1. CV2 in #164, (11-20) biaxial strain, ε = -2%: PET-OMAD-S (machine-learned potential) strain energy 12.93 meV/atom, mean in-plane normal stress in the tension-positive convention -10.12 GPa
2. Pt6Pd2Si in #71, -1.5% strain along the [010] axis, no transverse cell relaxation: PET-MAD-S 1.6 (machine-learned potential) strain energy 3.265 meV/atom, uniaxial normal stress (compression negative) -4.829 GPa